Ca2CuZn2As3 [P63/mmc] was studied in r2SCAN, where its highest polar LO phonon frequency equals 245 cm⁻¹.